DFT results

- Ti6Co3Al7 (Pmm2), at 15 GPa: DFT (PBE) N(E) within ~0.4 eV of E_F 0.847 states/eV per atom, maximum atom-resolved spin moment 0.000 Bohr magnetons
- orthorhombic ordered In0.5Ga0.5As0.5Sb0.5 (Pmm2, #25): MACE-MPA-0 (machine-learned potential) volume 29.8 A^3/atom